DFT results

Task: estimate the r2SCAN+rVV10//rev-vdW-DF2 result for the reaction CCHCHCCHCO* → CHCCHCHC* + CO* on Ir(111) (remark: not checked against measurements).
Answer: surface reaction energy ΔE, each adsorbate in its own cell -0.96 eV

Task: estimate the PBE0-D3(BJ)//ωB97X-D3(BJ) result for gaseous MoO(OH)⁻ (triplet, anion of: hydroxooxomolybdenum).
Answer: electronic spin-state splitting E$_{quintet}$ − E$_{triplet}$ 0.21 eV